{"compound": "RbYCdAs2", "space_group": "Cmc21", "system": "(010) surface, 7.5 Å film", "method": "PBE0@PBE", "electron affinity χ [eV]": 2.37}
{"compound": "KMgP", "space_group": "P4/nmm", "system": "Sr substituting for K, 1 in 8", "method": "GGA-PBEsol", "energy of substitution [eV]": 0.50}
{"compound": "Ag2Mo3", "space_group": "C2/m, #12", "system": "(100)-oriented surface, 20.4 Å thick film", "method": "r²SCAN", "specific surface energy [J m-2]": 2.65}
{"compound": "Bi3SbTe4Se2", "system": "2D form", "method": "GGA-PBEsol", "valence band maximum below the vacuum level [eV]": 5.42}
{"compound": "GeSi2N4", "space_group": "P21/m", "system": "(010) surface, 6.0 Å film", "method": "HSE06@PBE", "computed bandgap energy [eV]": 2.96}
{"compound": "rock-salt SrO", "space_group": "Fm-3m", "system": "(001) surface, 7.8 Å film", "method": "HSE", "valence band maximum below the vacuum level [eV]": 4.53}
{"compound": "SnGeHf2O8", "space_group": "Cmm2", "system": "neutral Hf vacancy (site 2 of 2), 24-atom cell", "method": "GGA-PBE", "remark": "doubtful", "M_tot per cell [μ_B]": 3.997}
{"compound": "AlInN2", "space_group": "R-3m", "system": "(11-20) surface, 9.2 Å film", "method": "GGA-PBE", "computed bandgap energy [eV]": 0.00, "lab value": "Al0.5In0.5N (alloy, wurtzite, P63mc): optical gap 2.56 eV (film, sputtered on sapphire, degenerate n-type 10^20-10^21 cm-3, Burstein-Moss shifted)"}
{"compound": "Sr2K5Sb3", "space_group": "I4/mmm, #139", "method": "GGA-PBEsol", "Voigt–Reuss–Hill shear modulus [GPa]": 10.60, "VRH Young's modulus [GPa]": 26.41, "stiffness matrix element C11 [GPa]": 32.76, "stiffness matrix element C12 [GPa]": 11.55, "stiffness matrix element C13 [GPa]": 10.50, "stiffness matrix element C33 [GPa]": 26.44}
{"compound": "B2NP", "space_group": "P3m1, #156", "system": "(11-20)-oriented surface, 5.8 Å thick film", "method": "MACE-MPA-0 (machine-learned potential)", "specific surface energy [J m-2]": 0.12}
{"compound": "AlInPAs", "space_group": "R3m, #160", "system": "neutral missing arsenic atom (VAs) (next to 3 Al and 1 In), 32-site supercell", "method": "GGA-PBE", "remark": "doubtful: the moment doesn't fit the electron count, so bands are partly filled on this k-mesh", "M_tot per cell [μ_B]": 0.857, "maximum local spin moment [μ_B]": 0.051}
{"compound": "AlGaNP", "space_group": "P3m1, #156", "system": "(11-20)-oriented surface, 8.6 Å thick film", "method": "MS2", "valence band maximum below the vacuum level [eV]": 5.13}
{"compound": "AlGa2As2Sb", "space_group": "P3m1, #156", "system": "lead on the gallium site (PbGa) (next to 1 As and 3 Sb), 1 of 8 replaced", "method": "GGA-PBEsol", "remark": "doubtful: it includes the strain energy of another functional's geometry", "energy of substitution [eV]": 1.51}
{"compound": "ZrHfSi2S2", "space_group": "P4mm, #99", "method": "r²SCAN+rVV10", "computed bandgap energy [eV]": 0.00}
{"compound": "orthorhombic nickel monogermanide", "space_group": "Pnma, #62", "method": "LDA", "ΔHf [eV per atom]": -0.39}
{"compound": "Ag2PdO2", "space_group": "Immm", "system": "(010) surface, 6.8 Å film", "method": "GGA-PBEsol", "electron work function [eV]": 4.90}